Relaxed structures from a DFT study of Ti at the Σ5 (210)[001] symmetric tilt grain boundary in fcc Al

They can include metastable forms and reference structures, such as a clean host or a free molecule. Learned potentials proposed many of the starting structures, and made any amorphous part.

A slab (Al159Ti), relaxed in r2SCAN with the first 25 atoms held:
160
Lattice="9.9866 4.4662 0 0 8.9323 0 0 0 40.95" pbc="T T F"
Al 3.992 1.818 18.054
Al 1.994 6.284 18.054
Al 5.989 6.284 18.054
Al 9.984 6.283 18.054
Al 7.986 10.75 18.054
Al 1.994 3.62 18.771
Al 5.989 3.62 18.771
Al 3.992 8.086 18.771
Al 7.986 8.086 18.771
Al 9.984 12.552 18.771
Al 1.994 0.985 20.053
Al 3.992 5.451 20.053
Al 7.986 5.451 20.053
Al 5.989 9.917 20.053
Al 9.984 9.917 20.053
Al 1.994 3.634 21.32
Al 5.989 3.634 21.32
Al 3.992 8.1 21.32
Al 7.986 8.1 21.32
Al 9.984 12.566 21.32
Al 3.992 1.835 22.014
Al 1.994 6.3 22.014
Al 5.989 6.3 22.014
Al 9.984 6.3 22.014
Al 7.986 10.767 22.014
Al 0.001 0.948 6.477
Al 1.998 5.414 6.478
Al 5.993 5.416 6.479
Al 3.995 9.88 6.478
Al 7.988 9.882 6.479
Al 2 2.741 7.155
Al 5.996 2.742 7.157
Al 0.004 7.209 7.156
Al 3.998 7.208 7.156
Al 7.993 7.209 7.157
Al 0 4.496 8.163
Al 3.994 4.496 8.162
Al 7.99 4.497 8.162
Al 1.997 8.962 8.163
Al 5.992 8.962 8.163
Al 0 1.828 9.057
Al 3.994 1.828 9.058
Al 1.999 6.294 9.058
Al 5.992 6.295 9.058
Al 7.989 10.761 9.058
Al 1.997 3.568 9.944
Al 5.991 3.568 9.945
Al 0 8.034 9.944
Al 3.993 8.034 9.945
Al 7.989 8.034 9.945
Al 3.996 5.35 10.843
Al 7.991 5.349 10.844
Al 0.001 5.35 10.844
Al 1.998 9.816 10.843
Al 5.993 9.816 10.843
Al 0.001 2.671 11.734
Al 3.996 2.672 11.734
Al 1.999 7.137 11.734
Al 5.993 7.137 11.735
Al 7.991 11.604 11.734
Al 1.997 4.463 12.633
Al 5.991 4.463 12.633
Al 3.994 8.929 12.633
Al 7.989 8.93 12.632
Al 9.985 13.395 12.633
Al 1.994 1.794 13.537
Al 3.991 6.26 13.537
Al 7.986 6.261 13.538
Al 5.989 10.726 13.537
Al 9.984 10.727 13.538
Al 3.993 3.595 14.437
Al 7.987 3.596 14.437
Al 1.994 8.061 14.437
Al 5.99 8.061 14.436
Al 9.984 8.061 14.438
Al 1.994 5.389 15.328
Al 5.989 5.389 15.328
Al 9.985 5.39 15.327
Al 3.993 9.855 15.328
Al 7.987 9.855 15.327
Al 1.996 2.697 16.187
Al 5.99 2.696 16.186
Al 3.994 7.162 16.186
Al 7.987 7.163 16.186
Al 9.984 11.629 16.187
Al 3.992 4.515 17.129
Al 7.986 4.515 17.128
Al 1.995 8.981 17.128
Al 5.988 8.981 17.129
Al 9.982 8.981 17.13
Al 3.991 4.533 22.955
Al 7.985 4.532 22.954
Al 1.996 9 22.953
Al 5.989 8.999 22.954
Al 9.983 8.998 22.961
Al 1.999 2.712 23.89
Al 5.99 2.716 23.901
Al 3.991 7.179 23.899
Al 7.983 7.179 23.891
Al 9.985 11.644 23.891
Al 9.98 5.406 24.748
Al 1.994 5.41 24.755
Al 5.979 5.409 24.756
Al 3.993 9.876 24.755
Al 7.981 9.875 24.756
Al 9.982 8.087 25.639
Al 3.992 3.621 25.66
Al 7.985 3.621 25.65
Al 1.993 8.086 25.651
Al 5.983 8.085 25.658
Al 2.001 1.819 26.537
Al 7.983 6.284 26.536
Al 9.984 10.757 26.54
Al 3.989 6.284 26.561
Al 5.993 10.747 26.559
Al 1.988 4.497 27.443
Al 5.992 4.492 27.45
Al 9.982 4.509 27.425
Al 7.988 8.962 27.441
Al 3.987 8.958 27.454
Al 1.983 7.179 28.345
Al 9.984 7.179 28.323
Al 7.992 11.644 28.343
Al 3.994 2.702 28.352
Al 5.986 7.168 28.353
Al 1.979 0.928 29.233
Al 4.004 5.371 29.246
Al 8.003 5.397 29.233
Al 5.973 9.832 29.248
Al 9.982 9.856 29.231
Al 1.983 3.606 30.135
Al 6.017 3.583 30.143
Al 3.962 8.052 30.138
Al 7.998 8.075 30.129
Al 9.982 12.54 30.131
Al 3.966 1.805 31.044
Al 1.995 6.255 31.03
Al 6.013 6.267 31.045
Al 7.981 10.717 31.029
Al 0.001 1.849 31.051
Al 4.035 4.505 31.919
Al 8.021 4.522 31.939
Al 1.954 8.985 31.941
Al 5.94 8.975 31.916
Ti 9.982 9.018 31.859
Al 1.968 2.739 32.776
Al 5.979 2.683 32.824
Al 3.991 7.147 32.821
Al 8.011 7.204 32.776
Al 9.977 11.619 32.802
Al 1.977 5.388 33.741
Al 7.994 9.855 33.738
Al 6.041 5.375 33.841
Al 3.923 9.848 33.837
Al 9.983 5.362 33.902
Al 3.959 3.589 34.478
Al 2 8.027 34.505
Al 9.984 7.994 34.465
Al 6.013 8.055 34.466
Al 7.977 12.491 34.503

A slab (Al159Ti), relaxed in r2SCAN with the first 25 atoms held:
160
Lattice="9.9866 4.4662 0 0 8.9323 0 0 0 40.95" pbc="T T F"
Al 3.992 1.818 18.054
Al 1.994 6.284 18.054
Al 5.989 6.284 18.054
Al 9.984 6.283 18.054
Al 7.986 10.75 18.054
Al 1.994 3.62 18.771
Al 5.989 3.62 18.771
Al 3.992 8.086 18.771
Al 7.986 8.086 18.771
Al 9.984 12.552 18.771
Al 1.994 0.985 20.053
Al 3.992 5.451 20.053
Al 7.986 5.451 20.053
Al 5.989 9.917 20.053
Al 9.984 9.917 20.053
Al 1.994 3.634 21.32
Al 5.989 3.634 21.32
Al 3.992 8.1 21.32
Al 7.986 8.1 21.32
Al 9.984 12.566 21.32
Al 3.992 1.835 22.014
Al 1.994 6.3 22.014
Al 5.989 6.3 22.014
Al 9.984 6.3 22.014
Al 7.986 10.767 22.014
Al 0.013 0.876 6.473
Al 2.055 5.396 6.541
Al 6.057 5.457 6.463
Al 3.947 9.919 6.466
Al 7.947 9.869 6.539
Al 6.038 2.734 7.113
Al 3.97 7.198 7.11
Al 1.989 2.724 7.201
Al 8.021 7.187 7.197
Al 0.01 7.157 7.273
Ti 0.006 4.512 8.143
Al 4.074 4.503 8.144
Al 5.927 8.973 8.148
Al 8.018 4.491 8.186
Al 1.981 8.951 8.185
Al 0.008 1.857 9.044
Al 4 1.859 9.043
Al 5.997 6.328 9.041
Al 1.991 6.279 9.076
Al 8.003 10.747 9.073
Al 1.983 3.601 9.915
Al 6.021 3.588 9.941
Al 3.973 8.054 9.937
Al 8.011 8.069 9.911
Al 0.002 8.069 9.975
Al 0.002 5.361 10.824
Al 4.008 5.364 10.835
Al 5.985 9.828 10.833
Al 1.991 0.922 10.85
Al 8.004 5.386 10.853
Al 0.002 2.694 11.749
Al 3.999 2.694 11.727
Al 1.996 7.159 11.738
Al 5.994 7.157 11.726
Al 7.998 11.623 11.739
Al 1.993 4.478 12.629
Al 5.995 4.475 12.625
Al 3.991 8.943 12.627
Al 7.995 8.939 12.63
Al 0.001 0.018 12.656
Al 2 1.805 13.547
Al 3.989 6.269 13.52
Al 7.984 6.27 13.546
Al 5.992 10.735 13.522
Al 9.985 10.738 13.539
Al -0.001 3.6 14.443
Al 3.995 3.603 14.426
Al 7.986 3.6 14.437
Al 1.998 8.069 14.442
Al 5.987 8.069 14.427
Al 1.996 5.394 15.326
Al 5.985 5.398 15.327
Al 9.984 5.395 15.337
Al 3.999 9.861 15.328
Al 7.986 9.857 15.323
Al 2.001 2.698 16.192
Al 5.991 2.702 16.185
Al 3.994 7.167 16.184
Al 7.986 7.168 16.19
Al 9.985 11.63 16.19
Al 3.991 4.518 17.131
Al 7.986 4.516 17.131
Al 1.996 8.982 17.134
Al 5.991 8.981 17.131
Al 9.984 8.981 17.125
Al 3.992 4.532 22.956
Al 7.986 4.532 22.957
Al 1.995 8.999 22.957
Al 5.988 8.999 22.958
Al 9.983 8.998 22.956
Al 1.994 2.711 23.894
Al 5.989 2.71 23.895
Al 3.992 7.178 23.893
Al 7.986 7.177 23.893
Al 9.984 11.643 23.893
Al 1.989 5.407 24.753
Al 5.984 5.406 24.753
Al 9.979 5.407 24.754
Al 3.987 9.873 24.753
Al 7.982 9.873 24.753
Al 7.984 3.616 25.65
Al 1.992 8.082 25.65
Al 3.989 3.616 25.65
Al 5.986 8.083 25.651
Al 9.981 8.082 25.65
Al 1.995 1.813 26.544
Al 3.992 6.279 26.543
Al 7.987 6.279 26.544
Al 5.989 10.745 26.546
Al 9.984 10.745 26.544
Al 1.991 4.486 27.438
Al 5.986 4.487 27.439
Al 9.98 4.487 27.437
Al 3.988 8.953 27.438
Al 7.983 8.953 27.438
Al 3.99 2.692 28.342
Al 1.992 7.158 28.341
Al 5.986 7.158 28.342
Al 9.982 7.158 28.342
Al 7.985 11.624 28.341
Al 1.99 0.897 29.234
Al 3.988 5.364 29.234
Al 7.983 5.363 29.234
Al 5.985 9.83 29.235
Al 9.98 9.829 29.234
Al 1.99 3.575 30.129
Al 5.986 3.576 30.13
Al 3.988 8.042 30.129
Al 7.983 8.042 30.128
Al 9.98 12.507 30.129
Al 3.986 1.795 31.028
Al 1.987 6.26 31.027
Al 5.982 6.26 31.027
Al 9.977 6.26 31.027
Al 7.98 10.726 31.027
Al 3.984 4.521 31.914
Al 7.978 4.522 31.915
Al 1.987 8.988 31.914
Al 5.981 8.988 31.915
Al 9.976 8.987 31.915
Al 1.985 2.724 32.807
Al 5.981 2.725 32.808
Al 3.983 7.191 32.806
Al 7.977 7.191 32.806
Al 9.975 11.657 32.806
Al 1.984 5.435 33.813
Al 5.98 5.435 33.813
Al 9.973 5.435 33.815
Al 3.983 9.901 33.815
Al 7.977 9.902 33.813
Al 3.985 3.638 34.493
Al 7.98 3.638 34.495
Al 1.988 8.105 34.493
Al 5.982 8.104 34.494
Al 9.976 8.103 34.494

A slab (Al159Ti), relaxed in r2SCAN with the first 25 atoms held:
160
Lattice="9.9866 4.4662 0 0 8.9323 0 0 0 40.95" pbc="T T F"
Al 3.992 1.818 18.054
Al 1.994 6.284 18.054
Al 5.989 6.284 18.054
Al 9.984 6.283 18.054
Al 7.986 10.75 18.054
Al 1.994 3.62 18.771
Al 5.989 3.62 18.771
Al 3.992 8.086 18.771
Al 7.986 8.086 18.771
Al 9.984 12.552 18.771
Al 1.994 0.985 20.053
Al 3.992 5.451 20.053
Al 7.986 5.451 20.053
Al 5.989 9.917 20.053
Al 9.984 9.917 20.053
Al 1.994 3.634 21.32
Al 5.989 3.634 21.32
Al 3.992 8.1 21.32
Al 7.986 8.1 21.32
Al 9.984 12.566 21.32
Al 3.992 1.835 22.014
Al 1.994 6.3 22.014
Al 5.989 6.3 22.014
Al 9.984 6.3 22.014
Al 7.986 10.767 22.014
Al 1.994 5.42 6.481
Al 5.99 5.42 6.479
Al 9.985 5.419 6.479
Al 3.992 9.887 6.48
Al 7.989 9.885 6.479
Al 1.998 2.747 7.158
Al 5.994 2.746 7.156
Al 0.002 7.213 7.157
Al 3.995 7.212 7.159
Al 7.991 7.212 7.158
Al 3.992 4.5 8.163
Al 7.987 4.5 8.163
Al 1.995 8.967 8.164
Al 5.99 8.967 8.163
Al 9.984 8.968 8.165
Al 3.993 1.833 9.059
Al 1.995 6.3 9.059
Al 5.99 6.299 9.059
Al 9.985 6.299 9.059
Al 7.987 10.765 9.058
Al 1.994 3.572 9.946
Al 5.988 3.572 9.945
Al 3.992 8.038 9.946
Al 7.986 8.038 9.945
Al 9.983 12.504 9.944
Al 3.994 5.353 10.844
Al 7.988 5.354 10.844
Al 1.996 9.82 10.844
Al 5.992 9.82 10.844
Al 9.986 9.82 10.845
Al 3.994 2.675 11.735
Al 1.997 7.142 11.734
Al 5.992 7.141 11.735
Al 9.986 7.141 11.734
Al 7.989 11.608 11.735
Al 1.994 4.466 12.633
Al 5.99 4.466 12.633
Al 9.984 4.467 12.633
Al 3.992 8.933 12.632
Al 7.987 8.932 12.632
Al 1.993 1.797 13.537
Al 3.989 6.263 13.537
Al 7.984 6.264 13.538
Al 5.987 10.73 13.536
Al 9.982 10.73 13.538
Al 3.991 3.598 14.438
Al 7.985 3.598 14.437
Al 1.993 8.064 14.437
Al 5.988 8.064 14.437
Al 9.983 8.064 14.437
Al 1.994 5.392 15.327
Al 5.989 5.391 15.329
Al 9.984 5.392 15.328
Al 3.99 9.859 15.328
Al 7.986 9.857 15.328
Al 1.995 2.699 16.187
Al 5.989 2.7 16.186
Al 3.991 7.165 16.187
Al 7.987 7.165 16.187
Al 9.984 11.631 16.186
Al 3.991 4.517 17.13
Al 7.985 4.516 17.128
Al 1.994 8.982 17.128
Al 5.989 8.983 17.13
Al 9.983 8.982 17.128
Al 3.992 4.533 22.959
Al 7.987 4.535 22.956
Al 1.993 9.002 22.957
Al 5.989 8.999 22.957
Al 9.983 8.998 22.955
Al 1.996 2.712 23.893
Al 5.989 2.713 23.893
Al 3.99 7.18 23.894
Al 7.986 7.179 23.896
Al 9.985 11.644 23.891
Al 3.987 9.877 24.75
Al 1.993 5.406 24.751
Al 5.987 5.41 24.751
Al 9.98 5.41 24.755
Al 7.981 9.874 24.75
Al 7.985 3.617 25.646
Al 1.994 8.086 25.646
Al 9.982 8.083 25.645
Al 3.99 3.62 25.656
Al 5.986 8.086 25.654
Al 1.999 1.815 26.549
Al 4.001 6.284 26.547
Al 7.986 6.281 26.547
Al 9.985 10.742 26.535
Al 5.987 10.751 26.548
Al 1.995 4.488 27.441
Al 5.987 4.494 27.448
Al 9.984 4.486 27.424
Al 3.995 8.958 27.444
Al 7.985 8.953 27.439
Al 0.001 2.701 28.342
Al 2.002 7.16 28.321
Al 7.982 11.627 28.323
Al 3.99 2.695 28.359
Al 5.992 7.16 28.355
Al 1.998 0.905 29.238
Al 3.993 5.371 29.237
Al 7.985 5.368 29.234
Al 5.99 9.835 29.239
Al 9.985 9.841 29.216
Al 1.987 3.586 30.141
Al 5.983 3.585 30.133
Al 7.995 8.05 30.141
Al 0.001 8.057 30.091
Al 3.997 8.053 30.13
Al 1.985 6.283 31.011
Al 9.984 6.27 31.035
Al 7.998 10.749 31.011
Al 3.997 1.807 31.051
Al 5.986 6.271 31.052
Al 3.978 4.53 31.919
Al 7.986 4.53 31.91
Al 1.999 8.993 31.908
Al 6.003 8.997 31.923
Al 9.982 9.015 31.912
Al 1.971 2.71 32.831
Al 6.002 2.737 32.821
Al 3.982 7.202 32.823
Al 8.008 7.173 32.836
Al 9.985 11.688 32.758
Ti 0.001 0.913 33.671
Al 1.985 5.41 33.778
Al 6.014 5.448 33.823
Al 3.963 9.909 33.832
Al 7.992 9.877 33.786
Al 4.019 3.655 34.493
Al 1.953 8.055 34.47
Al 5.96 8.119 34.498
Al 9.98 8.065 34.484
Al 8.034 12.524 34.476
